DFT results

- Ge2Ni3Pd3Si in No. 6: RPBE D(E) averaged from about 0.4 eV below to about 0.4 eV above E_F 0.308 states/eV per atom
- ordered Si0.5Ge0.5 in No. 15, neutral Ge_Si, 32-atom supercell: PBEsol D(E) averaged from about 0.4 eV below to about 0.4 eV above E_F 0.191 states/eV per atom
- delafossite PdCoO2 in R-3m, Cu substituting for Pd, 25% Cu: WC D(E) averaged from about 0.4 eV below to about 0.4 eV above E_F 0.326 states/eV per atom
- ordered Hf0.8Zr0.2C in No. 166, W_Hf (site 1 of 2), 25% W doping: WC D(E) averaged from about 0.4 eV below to about 0.4 eV above E_F 0.221 states/eV per atom
- ordered Si0.5Sn0.5 in No. 1, P_Si (site 4 of 4), 1/16 substitution: LDA (remark: doubtful) D(E) averaged from about 0.4 eV below to about 0.4 eV above E_F 0.167 states/eV per atom
- YNb6Sn6 in P6/mmm: r2SCAN D(E) averaged from about 0.4 eV below to about 0.4 eV above E_F 0.378 states/eV per atom
- Ag3Cu3Sn2 in Pmm2, In substituting for Sn (site 1 of 2), 25% In: PBE+D3 D(E) averaged from about 0.4 eV below to about 0.4 eV above E_F 0.275 states/eV per atom
- MoSe4Ta in No. 187, I_Se (next to 3 Mo), 1/16 substitution: PBE+D3(BJ) (remark: doubtful: the average over energy may be far from the value at the Fermi level itself, and can even change the other way) D(E) averaged from about 0.4 eV below to about 0.4 eV above E_F 0.397 states/eV per atom